DFT results

We ran GGA-PBE on rhombohedral Eu3NaO2F3 (R3m, no. 160) and found that its mass density is 6.37 g cm⁻³, its energy relative to the most stable decomposition products is 100 meV atom⁻¹ and its cohesive energy (E_coh) is 4.84 eV per atom.
We ran GGA-PBE on tetragonal Zr4OsIr2Cl2 (zirconium osmium iridium chloride) (P-4m2, no. 115) and found that its magnetic moment is 0.00 μ_B/atom.
When orthorhombic CuTl4O2I2 (Ibam, no. 72) is calculated with r²SCAN, the E_f is -0.68 eV per atom.
When hexagonal Hf3Ta3NiGa2 intermetallic (P-62m, no. 189) is calculated with r²SCAN, the average volume per atom is 17.8 Å³/atom.